the Bethe-Salpeter equation for an X-ray absorption spectrum (on r2SCAN's bands) run on LiOH (space group P213) finished: BSE absorption cross-section at the first O K-edge peak = 1.437 Mb
the Bethe-Salpeter equation for an X-ray absorption spectrum (on r2SCAN's bands) run on K2(NO2)I (space group Cm) finished: BSE absorption cross-section at the first O K-edge peak = 2.976 Mb
the Bethe-Salpeter equation for an X-ray absorption spectrum (on r2SCAN's bands) run on H3B3O3 (space group R3) finished: BSE absorption cross-section at the first O K-edge peak = 2.439 Mb
the Bethe-Salpeter equation for an X-ray absorption spectrum (on r2SCAN's bands) run on ClO3F (space group R3m) finished: BSE absorption cross-section at the first O K-edge peak = 2.650 Mb
the Bethe-Salpeter equation for an X-ray absorption spectrum (on r2SCAN's bands) run on H2O (space group Cmc21) finished: BSE absorption cross-section at the first O K-edge peak = 2.093 Mb
the Bethe-Salpeter equation for an X-ray absorption spectrum (on r2SCAN's bands) run on NOClF2 (space group Pm), element: O finished: BSE absorption cross-section at the first O K-edge peak = 9.194 Mb